DFT results

At the r2SCAN meta-GGA level, a hafnium-site vacancy (VHf) in HfO₂ [Pca2₁] (spin-polarized, total moment 0 μB at charge state -2 and 1 μB at charge state -3, not the lowest-energy structure but a metastable one at charge state -3) (remark: one charge is never the lowest (negative U); one vibration describes it poorly; such values missed their lab check) shows an effective phonon energy (charge -2, along the -2/-3 configuration coordinate) of 74 meV and an effective phonon energy (charge -3, along the -2/-3 configuration coordinate) of 46 meV.
At the HSE06 hybrid DFT level, a zinc substitutional (ZnSi) in Si (spin state with total moment 2 μB for defect charge 0 and 1 μB for defect charge -1) (remark: the spin is unsure; such values missed their lab check) shows an effective phonon energy (charge 0, along the 0/-1 configuration coordinate) of 19 meV, a relaxation energy (charge -1, from the geometry of charge 0) of 0.14 eV, a Huang Rhys factor (charge -1, from the geometry of charge 0) of 5.9 and an effective phonon energy (charge -1, along the 0/-1 configuration coordinate) of 24 meV.
At the r2SCAN meta-GGA level, a vacancy of O in α-quartz SiO2 [P3221] (net spin 1 μB at charge +1 and 0 μB at charge 0, in a metastable form at charge +1) (remark: one charge is never the lowest (negative U); such values missed their lab check) shows an effective phonon energy (charge +1, along the +1/0 configuration coordinate) of 34 meV, a relaxation energy (charge 0, from the geometry of charge +1) of 2.23 eV, a Huang Rhys factor (charge 0, from the geometry of charge +1) of 39, an effective phonon energy (charge 0, along the +1/0 configuration coordinate) of 52 meV and an emission width at 0 K (electron capture at charge +1) of 0.80 eV.
According to r2SCAN meta-GGA, a lithium substitutional on gallium (LiGa) in GaN (spin state with total moment 3 μB for defect charge +1 and 2 μB for defect charge 0) (remark: the same atoms are lower as another defect; the spin is unsure; one charge would lose its carrier to a band; such values missed their lab check) has an effective phonon energy (charge +1, along the +1/0 configuration coordinate) of 25 meV, a relaxation energy (charge 0, from the geometry of charge +1) of 0.22 eV, a Huang Rhys factor (charge 0, from the geometry of charge +1) of 3.6 and an effective phonon energy (charge 0, along the +1/0 configuration coordinate) of 37 meV.
According to r2SCAN meta-GGA, a zinc-site vacancy (VZn) in ZnGaInO₄ [P2/m] (ordered cation arrangement, net magnetization 1 μB (q = -1), 0 μB (q = -2)) (remark: one charge is never the lowest (negative U); such values missed their lab check) has an effective phonon energy (charge -1, along the -1/-2 configuration coordinate) of 30 meV, a relaxation energy (charge -2, from the geometry of charge -1) of 0.40 eV, a Huang Rhys factor (charge -2, from the geometry of charge -1) of 7.9, an effective phonon energy (charge -2, along the -1/-2 configuration coordinate) of 34 meV and an emission width at 0 K (electron capture at charge -1) of 0.36 eV.
At the HSE06 hybrid DFT level, a silicon substitutional on zirconium (SiZr) in monoclinic ZrO₂ [P2₁/c] (spin-polarized, total moment 1 μB at charge state +1 and 0 μB at charge state 0, not the lowest-energy structure but a metastable one at charge state 0) (remark: it has rearranged away from the named sites; such values missed their lab check) shows an effective phonon energy (charge +1, along the +1/0 configuration coordinate) of 34 meV, a relaxation energy (charge 0, from the geometry of charge +1) of 1.54 eV, a Huang Rhys factor (charge 0, from the geometry of charge +1) of 39, an effective phonon energy (charge 0, along the +1/0 configuration coordinate) of 36 meV and an emission width at 0 K (electron capture at charge +1) of 0.62 eV.
According to r2SCAN meta-GGA, Y on Hf's site in HfZrO4 [Pc] (net spin 1 μB at charge 0 and 0 μB at charge -1) (remark: the same atoms are lower as another defect; such values missed their lab check) has an effective phonon energy (charge 0, along the 0/-1 configuration coordinate) of 22 meV, a relaxation energy (charge -1, from the geometry of charge 0) of 0.97 eV, a Huang Rhys factor (charge -1, from the geometry of charge 0) of 26, an effective phonon energy (charge -1, along the 0/-1 configuration coordinate) of 30 meV and an emission width at 0 K (electron capture at charge 0) of 0.54 eV.
At the HSE06 hybrid DFT level, zinc-site potassium in zincite (zinc monoxide) (μ_tot(q = 0) = 1 μB, μ_tot(q = -1) = 0 μB) (remark: such values missed their lab check) shows an effective phonon energy (charge 0, along the 0/-1 configuration coordinate) of 20 meV, a relaxation energy (charge -1, from the geometry of charge 0) of 0.90 eV, a Huang Rhys factor (charge -1, from the geometry of charge 0) of 28, an effective phonon energy (charge -1, along the 0/-1 configuration coordinate) of 27 meV and an emission width at 0 K (electron capture at charge 0) of 0.44 eV.
At the r2SCAN meta-GGA level, a cadmium substitutional on silicon (CdSi) in β-Si₃N₄ [P6₃/m] (spin state with total moment 2 μB for defect charge 0 and 1 μB for defect charge -1) (remark: the spin is unsure; such values missed their lab check) shows an effective phonon energy (charge 0, along the 0/-1 configuration coordinate) of 44 meV, a relaxation energy (charge -1, from the geometry of charge 0) of 0.37 eV, a Huang Rhys factor (charge -1, from the geometry of charge 0) of 4.4, an effective phonon energy (charge -1, along the 0/-1 configuration coordinate) of 59 meV and an emission width at 0 K (electron capture at charge 0) of 0.47 eV.
According to DD-r2SCAN, a silicon substitutional on phosphorus (SiP) in InP (spin state with total moment 1 μB for defect charge 0 and 0 μB for defect charge -1) (remark: such values missed their lab check) has an effective phonon energy (charge 0, along the 0/-1 configuration coordinate) of 12 meV, a relaxation energy (charge -1, from the geometry of charge 0) of 0.13 eV, a Huang Rhys factor (charge -1, from the geometry of charge 0) of 6.7, an effective phonon energy (charge -1, along the 0/-1 configuration coordinate) of 17 meV and an emission width at 0 K (electron capture at charge 0) of 0.14 eV.
At the DD-r2SCAN level, a gallium substitutional on indium (GaIn) in bixbyite In₂O₃ (In site with O coordination number 6 and average bond distance 2.18 Å, supercell moment 1 μB for charge +1, 0 μB for charge 0) (remark: such values missed their lab check) shows an effective phonon energy (charge +1, along the +1/0 configuration coordinate) of 27 meV, a relaxation energy (charge 0, from the geometry of charge +1) of 1.36 eV, a Huang Rhys factor (charge 0, from the geometry of charge +1) of 37, an effective phonon energy (charge 0, along the +1/0 configuration coordinate) of 33 meV and an emission width at 0 K (electron capture at charge +1) of 0.53 eV.
At the r2SCAN meta-GGA level, interstitial Ge in zinc-blende SiGe [F-43m] (an ordered alloy, net spin 1 μB at charge +1 and 0 μB at charge 0, in a metastable form at charge +1) (remark: one charge is never the lowest (negative U); the same atoms are lower as another defect; one vibration describes it poorly; one charge would lose its carrier to a band; such values missed their lab check) shows an effective phonon energy (charge +1, along the +1/0 configuration coordinate) of 10 meV, a Huang Rhys factor (charge 0, from the geometry of charge +1) of 27, an effective phonon energy (charge 0, along the +1/0 configuration coordinate) of 15 meV and an emission width at 0 K (electron capture at charge +1) of 0.11 eV.